First-principles data

With HSE06 on r²SCAN geometries, we obtain for a Ga atom (bonded to 4 O; 3.41 Å from the defect) at interstitial H (charge -1; as H on metal; nearest metals In at 1.9 Å, Ga at 2.0 Å, Zn at 2.6 Å, Ga at 3.1 Å and Zn at 3.4 Å) in InGaZnO$_{4}$ in the amorphous phase (remark: such values missed their lab check; a learned potential made the glass; usually not the lowest form at this charge; the sign means little, as η is near 1) a quadrupole coupling C_Q of ⁷¹Ga of -16.3 MHz.